DFT results

At the r2SCAN+D3(BJ) level, ordered ZrPtSe3.5Te0.5 (space group P3m1, no. 156) (+2.4% shear strain between [1-100] and [11-20]) shows a N(E) within ~0.4 eV of EF of 0.181 states/eV per atom, a strain energy of 2.116 meV/atom and a τ of 1.179 GPa.
According to BEEF-vdW, ordered Sn3.5Si2.5Pb (space group R3m, no. 160) has a N(E) within ~0.4 eV of EF of 0.174 states/eV per atom.
At the r²SCAN level, ordered Ge2.5Si2.5C2 (space group R3m, no. 160) shows a N(E) within ~0.4 eV of EF of 0.145 states/eV per atom.
At the GFN1-xTB (tight binding) level, MoNbS8W2 (space group Pmm2, no. 25) (+1.2% shear strain between [001] and [100]) shows a N(E) within ~0.4 eV of EF of 0.390 states/eV per atom, a strain energy of 0.487 meV/atom and a τ of 0.770 GPa.